DFT results

1. orthorhombic MgCO₃ (space group Pnma): r2SCAN meta-GGA formation energy -2.17 eV/atom [experiment: MgCO3 (magnesite, R-3c): formation enthalpy -1113.6 kJ/mol (298 K, assessed for consistency with phase equilibria)]
2. monoclinic Au₈In₃Ge₂ (space group C2/m): r2SCAN meta-GGA absorption cross section per particle volume (C_abs/V) for a small sphere immersed in water, 400 to 700 nm 15 μm²/μm³, absorption cross section per particle volume (C_abs/V) for a small sphere immersed in water, 700 to 1350 nm 2.9 μm²/μm³
3. triclinic C₇H₁₂Ag₃N₃O₆S (space group P1̄): HSE06 hybrid DFT calculated bandgap energy 3.84 eV
4. monoclinic Cs₂AlPu₃O₁₂ (space group C2/m): r2SCAN+U E above hull 83 meV/atom, density 6.72 g/cc
5. hexagonal Mg₂Ni₃Ga (space group P6₃/mmc): r2SCAN meta-GGA interband contribution to ε2 at 3 eV 10, interband contribution to ε2 at 5 eV 6.3
6. orthorhombic Ba₆Au₅Sn (space group Immm): r2SCAN meta-GGA intensity reflection coefficient at 450 nm 31 %, intensity reflection coefficient at 550 nm 40 %, intensity reflection coefficient at 633 nm 49 %, intensity reflection coefficient at 650 nm 53 %
7. triclinic Tl₂HgPaBr₆ (space group P1): r2SCAN+rVV10 electron effective mass at 15° from the normal to the ac plane 6.7 m0, electron effective mass at 11° from the a axis 12 m0, effective mass of electrons along the ab-plane normal 33 m0
8. orthorhombic TaNb₁₂Pd₃ (space group Pmmm): r2SCAN meta-GGA plasma frequency 2.36 eV, root-mean-square Fermi velocity 1.88 ×10⁵ m/s, ρ0 × λ 18.9 ×10⁻¹⁶ Ω m², minimum plasma frequency 1.91 eV, maximum plasma energy ħω_p 2.82 eV, ρλ along the most favorable axis 13.7 ×10⁻¹⁶ Ω m²